Simulation summary

Within rev-vdW-DF2, a bilayer of GaSe-type Ga2SeTe (Se-Ga-Ga-Te from the bottom) on ZrSe2 sliding from AbC AbbA to AbC BccB stacking (sites lettered from the bottom, anions in capitals, strained to a common lattice) (remark: not checked against measurements; rough, as the gap is nearly or fully closed) is found to have an electrostatic potential step change (top − bottom, in vacuum) of -20.2 mV and an out-of-plane 2D switchable polarisation (magnitude of ΔP_z/2) of 0.089 pC/m. Within HSE06-D3(BJ) on r2SCAN+rVV10 geometries, a bilayer of H-WSTe (S-W-Te from the bottom) sliding from AbA BaB to AbA CbC stacking (sites lettered from the bottom, anions in capitals) (remark: not checked against measurements) is found to have an electrostatic potential step change (top − bottom, in vacuum) of -50.4 mV and an out-of-plane 2D switchable polarisation (magnitude of ΔP_z/2) of 0.223 pC/m. Within HSE06-D3(BJ) on r2SCAN+rVV10 geometries, a bilayer of MoSiGeN4 (N-Si-N-Mo-N-Ge-N from the bottom) sliding from AbBcBbA BaAcAaB to AbBcBbA CbBaBbC stacking (sites lettered from the bottom, anions in capitals) (remark: not checked against measurements) is found to have an electrostatic potential step change (top − bottom, in vacuum) of 86.7 mV and an out-of-plane 2D switchable polarisation (magnitude of ΔP_z/2) of 0.384 pC/m. Within HSE06-D3(BJ) on r2SCAN+rVV10 geometries, a bilayer of GaSe-type GaInS2 (S-In-Ga-S from the bottom) on SnS2 sliding from AbC AbbA to AbC BccB stacking (sites lettered from the bottom, anions in capitals, strained to a common lattice) (remark: not checked against measurements) is found to have an electrostatic potential step change (top − bottom, in vacuum) of -2.0 mV and an out-of-plane 2D switchable polarisation (magnitude of ΔP_z/2) of 0.009 pC/m. a bilayer of ZrSSe (Se-Zr-S from the bottom) on HfSe2 sliding from AbC AcB to AbC BaC stacking (sites lettered from the bottom, anions in capitals, strained to a common lattice) was studied in HSE06-D3(BJ) on r2SCAN+rVV10 geometries (remark: not checked against measurements), where its electrostatic potential step change (top − bottom, in vacuum) equals -114.9 mV and its out-of-plane 2D switchable polarisation (magnitude of ΔP_z/2) equals 0.509 pC/m. Within HSE06-D3(BJ) on r2SCAN+rVV10 geometries, a bilayer of α-In₂Se₃-type Al₂Te₃ (fourfold side up) on α-In₂Se₃-type Al₂Te₃ (fourfold side down) sliding from AbBcA BaCcB to AbBcA CbAaC stacking (sites lettered from the bottom, anions in capitals) (remark: not checked against measurements) is found to have an electrostatic potential step change (top − bottom, in vacuum) of -73.3 mV and an out-of-plane 2D switchable polarisation (magnitude of ΔP_z/2) of 0.324 pC/m. Within HSE06-D3(BJ) on r2SCAN+rVV10 geometries, a bilayer of boron phosphide on MoSSe (Se-Mo-S from the bottom) sliding from AbA Ba to AbA Cb stacking (sites lettered from the bottom, anions in capitals, strained to a common lattice) (remark: not checked against measurements) is found to have an electrostatic potential step change (top − bottom, in vacuum) of 143.9 mV and an out-of-plane 2D switchable polarisation (magnitude of ΔP_z/2) of 0.637 pC/m. a bilayer of MoSSe (Se-Mo-S from the bottom) on MoSSe (S-Mo-Se from the bottom) sliding from AbA BcB to AbA CaC stacking (at -2% biaxial strain, sites lettered from the bottom, anions in capitals) was studied in HSE06-D3(BJ) on r2SCAN+rVV10 geometries (remark: not checked against measurements), where its electrostatic potential step change (top − bottom, in vacuum) equals 56.0 mV and its out-of-plane 2D switchable polarisation (magnitude of ΔP_z/2) equals 0.248 pC/m. a bilayer of α-In₂Se₃-type Ga₂Te₃ (fourfold side up) on α-In₂Se₃-type Ga₂Te₃ (fourfold side down) sliding from AbBcA BaCcB to AbBcA CbAaC stacking (sites lettered from the bottom, anions in capitals) was studied in rev-vdW-DF2 (remark: not checked against measurements; rough, as the gap is nearly or fully closed; a layer's own planes slip at some shifts, so it may keep its form only by symmetry), where its electrostatic potential step change (top − bottom, in vacuum) equals -29.3 mV and its out-of-plane 2D switchable polarisation (magnitude of ΔP_z/2) equals 0.130 pC/m. Within HSE06-D3(BJ) on r2SCAN+rVV10 geometries, the SnSSe-on-HfSe₂ bilayer, with the SnSSe layer ordered S-Sn-Se upward, going from AbC AbC to AbC BcA stacking by sliding (sites lettered from the bottom, anions in capitals, strained to a common lattice) (remark: not checked against measurements) is found to have an electrostatic potential step change (top − bottom, in vacuum) of -15.1 mV and an out-of-plane 2D switchable polarisation (magnitude of ΔP_z/2) of 0.067 pC/m. a bilayer of PtSSe (Se-Pt-S from the bottom) on H-MoTe2 sliding from AbA BcA to AbA CaB stacking (sites lettered from the bottom, anions in capitals, strained to a common lattice) was studied in HSE06-D3(BJ) on r2SCAN+rVV10 geometries (remark: not checked against measurements), where its electrostatic potential step change (top − bottom, in vacuum) equals 134.3 mV and its out-of-plane 2D switchable polarisation (magnitude of ΔP_z/2) equals 0.595 pC/m. a bilayer of SnSSe (S-Sn-Se from the bottom) on ZrSe2 sliding from AbC AcB to AbC BaC stacking (sites lettered from the bottom, anions in capitals, strained to a common lattice) was studied in optB86b-vdW (remark: not checked against measurements; rough, as the gap is nearly or fully closed), where its electrostatic potential step change (top − bottom, in vacuum) equals -152.1 mV and its out-of-plane 2D switchable polarisation (magnitude of ΔP_z/2) equals 0.674 pC/m.